Ca5Al5Sn (P-6m2) | r2SCAN meta-GGA | formation energy -0.43 eV per atom
Rb2Se5 (P2_12_12_1) | r2SCAN+rVV10 | formation energy -0.71 eV per atom
CsW2O6 (Fd-3m) | r2SCAN meta-GGA | formation energy -2.35 eV per atom
Be2SnSiP4 (I-4) | r2SCAN+rVV10 | formation energy -0.36 eV per atom
In3Te4 (C2/m) | r2SCAN meta-GGA | formation energy -0.40 eV per atom
Mg2SnSiAs4 (I-4) | r2SCAN meta-GGA | formation energy -0.42 eV per atom
PtAg (P-6m2) | r2SCAN meta-GGA | formation energy -0.07 eV per atom
Sc3Sb2S (P-3m1) | r2SCAN+rVV10 | formation energy -1.42 eV per atom
Tl2Hg3Se4 (C2/c) | r2SCAN+rVV10 | formation energy -0.33 eV per atom
SmPdGa (Pnma) | r2SCAN meta-GGA | formation energy -0.92 eV per atom
Rb2TiTeO6 (Fm-3m) | r2SCAN+rVV10 | formation energy -2.06 eV per atom
Pt2InBi (P-6m2) | r2SCAN meta-GGA | formation energy -0.46 eV per atom
Bi10Se3 (R-3m) | r2SCAN+D4 | formation energy -0.16 eV per atom
HgTeSe2 (C2/m) | rev-vdW-DF2 | formation energy -0.09 eV per atom
Cu2MgSiS4 (I-42m) | r2SCAN+rVV10 | formation energy -0.85 eV per atom
Sc3MgIr2 (P4/mmm) | r2SCAN meta-GGA | formation energy -0.79 eV per atom